r2SCAN run on monoclinic Mg2BN2Br (No. 15) finished: E_form = -1.30 eV atom⁻¹
LDA run on trigonal SnGeTe3 (No. 162) (remark: doubtful: it includes the strain energy of another functional's geometry) finished: E_form = -0.10 eV atom⁻¹
rSCAN run on monoclinic CaZnP (No. 12) (remark: doubtful: it includes the strain energy of another functional's geometry) finished: E_form = -0.89 eV atom⁻¹
OFR2 run on cubic Ti2NbIn (No. 225) (remark: doubtful: it includes the strain energy of another functional's geometry) finished: E_form = -0.14 eV atom⁻¹
PBEsol run on monoclinic Sr2TeSeV4O16 (No. 12) finished: E_form = -2.13 eV atom⁻¹
r2SCAN run on orthorhombic V5InBC (No. 44) finished: E_form = -0.31 eV atom⁻¹
PBEsol run on orthorhombic Sc2TiO5 (No. 63) finished: E_form = -3.45 eV atom⁻¹
HSE06 run on Ba2MnSi3 (Fmmm) finished: E_form = -0.37 eV atom⁻¹
HSE06 run on orthorhombic CsRb3Ca2H8 (No. 38) finished: E_form = -0.36 eV atom⁻¹
optB86b-vdW run on hexagonal SrPdSb (No. 187) (remark: doubtful: it includes the strain energy of another functional's geometry) finished: E_form = -0.91 eV atom⁻¹
PBEsol run on monoclinic LaPd2Sn2 (No. 12) finished: E_form = -0.82 eV atom⁻¹
SevenNet-l3i5+D3(BJ) (machine-learned potential) run on orthorhombic Te2SeO7 (No. 31), isolated sheet, 1 layer finished: E_form = -0.80 eV atom⁻¹
SevenNet-0 (machine-learned potential) run on Pb2Sn2S3Se (R-3m) finished: E_form = -0.48 eV atom⁻¹
LDA run on tetragonal TlCdF2Cl (No. 99) finished: E_form = -1.89 eV atom⁻¹
LDA run on tetragonal MgZn2HgTe4 (No. 82) (remark: doubtful: it includes the strain energy of another functional's geometry) finished: E_form = -0.43 eV atom⁻¹
LDA run on tetragonal Ba2HfS2Se2 (No. 139) (remark: doubtful: it includes the strain energy of another functional's geometry) finished: E_form = -1.99 eV atom⁻¹
SevenNet-0 (machine-learned potential) run on orthorhombic Au5CuNi3 (No. 42) (remark: doubtful: it relaxed to a cell whose proportions differ from the given one's by over 8%) finished: E_form = 0.08 eV atom⁻¹
PBEsol run on orthorhombic MoWPt2Pd2 (No. 25) finished: E_form = -0.28 eV atom⁻¹
optB86b-vdW run on tetragonal BaAu2GaAl (No. 129) (remark: doubtful: it includes the strain energy of another functional's geometry) finished: E_form = -0.63 eV atom⁻¹
r2SCAN run on hexagonal CuAu3 (No. 194) finished: E_form = -0.02 eV atom⁻¹ [experiment: CuAu3 (phase not stated): formation enthalpy = -16.1 kJ/mol (298 K)]
PET-OMat-S (machine-learned potential) run on K2Rb2CdP2 (R3m) finished: E_form = -0.34 eV atom⁻¹
optPBE-vdW run on rhombohedral CoAuSn6 (No. 148) (remark: doubtful: it includes the strain energy of another functional's geometry) finished: E_form = 0.03 eV atom⁻¹
r2SCAN+rVV10 run on Ti2ZnAl3 (P63/mmc) finished: E_form = -0.40 eV atom⁻¹
LDA run on monoclinic InVO4 (C2/m) (remark: doubtful: it includes the strain energy of another functional's geometry) finished: E_form = -2.31 eV atom⁻¹
r2SCAN+rVV10 run on trigonal InSnCrF6 (No. 143) (remark: doubtful) finished: E_form = -2.58 eV atom⁻¹
PBEsol run on orthorhombic LaIrZn (No. 62) finished: E_form = -0.57 eV atom⁻¹
r2SCAN run on orthorhombic Y2ScInN4 (No. 25) finished: E_form = -1.47 eV atom⁻¹
PET-MAD-S 1.6 (machine-learned potential) run on Ti9Zn3C2N (P-3m1) finished: E_form = -0.70 eV atom⁻¹
PBEsol run on rhombohedral SmTlTe2 (No. 166) finished: E_form = -0.94 eV atom⁻¹
AM05 run on tetragonal TiNiGe2 (No. 129) (remark: doubtful: it includes the strain energy of another functional's geometry) finished: E_form = -0.51 eV atom⁻¹
LDA run on trigonal PoSbBr (No. 156), isolated sheet, 1 layer finished: E_form = -0.38 eV atom⁻¹
r2SCAN+rVV10 run on CoPt2Cu (R3m) (remark: doubtful: it includes the strain energy of another functional's geometry) finished: E_form = -0.02 eV atom⁻¹